DFT results

Task: estimate the DFT-r2SCAN result for substitutional Bi on the Co site in CoSi$_{2}$ (Fm$\bar{3}$m, no. 225).
Answer: net Bader charge of bismuth -0.41 e, μ(Bi) 0 Bohr magnetons, Ω$_{rel}$ 24.9 Å3 and minimum Bi-Si distance 2.69 angstrom